[r2SCAN meta-GGA] Sr3WO6 (C2/m), (111) surface, ending in O over O and O, from the bulk band edges: electron affinity = 2.29 eV
[r2SCAN meta-GGA] (02-21)-oriented Sr4RhO6 surface (R-3c, no. 167), O termination above O, Sr2O (out of Sr2O2) and O, from the bulk band edges: electron affinity = 3.77 eV
[r2SCAN+rVV10] C16H20Cl2FeMnN6O2 (P-1), (010) surface, ending in H over N, from the bulk band edges: electron affinity = 2.15 eV
[HSE06 hybrid DFT] (100)-oriented Y3Cu3Sb4 surface (I-43d, no. 220), half a layer of Y2Cu2 termination above 2 Sb, from the bulk band edges: electron affinity = 3.47 eV
[r2SCAN+rVV10] (101)-oriented barium trisulfide surface (P-421m, no. 113), S termination above Ba, from the bulk band edges: electron affinity = 2.92 eV
[r2SCAN meta-GGA] Nb2Ir2InSb (I-42d), (101) surface, ending in NbSb over Ir, from the bulk band edges: electron affinity = 3.81 eV
[r2SCAN meta-GGA] SrZnSbF (P4/nmm), (101) surface, ending in Sr over ZnF, from the bulk band edges: electron affinity = 2.55 eV
[HSE06 hybrid DFT] (11-1)-oriented Cu2GaAlSe2S2 surface (C2, no. 5), Cu termination above Se, from the bulk band edges: electron affinity = 3.75 eV
[r2SCAN meta-GGA] (0001)-oriented glaserite tripotassium sodium disulfate surface, half a layer of K termination above O, from the bulk band edges: electron affinity = 0.05 eV
[r2SCAN meta-GGA] (100)-oriented YWN3 surface (P21/m, no. 11), N termination above Y, from the bulk band edges: electron affinity = 3.35 eV
[r2SCAN meta-GGA] (01-12)-oriented BaCa2V2O8 surface (R-3, no. 148), O termination above Ca, O and V, from the bulk band edges: electron affinity = 2.51 eV
[r2SCAN meta-GGA] (211)-oriented magnesium thioindate surface (Fd-3m, no. 227), half a layer of In2S4 termination above S, from the bulk band edges: electron affinity = 5.32 eV
[HSE06 hybrid DFT] (001)-oriented Gd3NbO7 surface (Cmcm, no. 63), 2 O termination above GdNb, from the bulk band edges: electron affinity = 1.59 eV
[HSE06 hybrid DFT] SrTiO3 (Imma), (011) surface, ending in O over Ti, from the bulk band edges: electron affinity = 4.76 eV; vs experiment: SrTiO3 (Pm-3m): electron affinity = 3.9 eV
[HSE06 hybrid DFT] (101)-oriented Sr4Bi2O surface (I4/mmm, no. 139), half a layer of SrO termination above Sr, from the bulk band edges: electron affinity = 1.23 eV
[r2SCAN+rVV10] C3H4KN3OS3 (P-1), (101) surface, ending in KH over 2 O, S, H and KC6H6N5S2, from the bulk band edges: electron affinity = 3.20 eV
[r2SCAN+rVV10] (10-1)-oriented Ba4Si3Br2 surface (P21/c, no. 14), Ba termination above Ba and Br, from the bulk band edges: electron affinity = 1.48 eV
[r2SCAN+rVV10] BaSrAuAs (F-43m), (331) surface, ending in half a plane of Au over Sr, from the bulk band edges: electron affinity = 2.58 eV
[r2SCAN+rVV10] (210)-oriented NaPrTe2 surface (Fd-3m, no. 227), NaPrTe2 termination above NaPrTe2, from the bulk band edges (remark: 4f levels left out): electron affinity = 3.74 eV
[HSE06 hybrid DFT] (110)-oriented C8H10BaN2O7 surface (C2/c, no. 15), H termination above BaHO, from the bulk band edges: electron affinity = 0.95 eV
[HSE06 hybrid DFT] (101)-oriented chalcopyrite silver gallium diselenide surface (I-42d, no. 122), Se termination above Ga, from the bulk band edges: electron affinity = 4.62 eV
[HSE06 hybrid DFT] (100)-oriented pseudocubic Si3P4 surface (P-43m, no. 215), Si termination above 2 P, from the bulk band edges: electron affinity = 4.25 eV
[HSE06 hybrid DFT] (010)-oriented SrV2O5 surface (Pmmn, no. 59), O termination above V, O and SrO, from the bulk band edges: electron affinity = 2.94 eV
[HSE06 hybrid DFT] T′-Nd2CuO4 (I4/mmm), (001) surface, ending in half a plane of CuO2 over Nd, from the bulk band edges (remark: 4f levels left out): electron affinity = 4.59 eV